We ran r2SCAN+rVV10 on substitutional Si on a Mo site at the tetragonal MoSi2(110)/bilayer-graphene coincidence interface (one antisite atom per 0.71 nm², matched at 4:13 surface cells, rotated by 13.9°, graphene strained by 2.1% and 1.8%) (remark: not checked against measurements; an idealized interface, with no sites tried inside the graphene) and found that its free-surface segregation energy from a substitutional site in bulk MoSi2 (negative if bound) (antisite atom on the MoSi2 fracture surface) is -4.30 eV.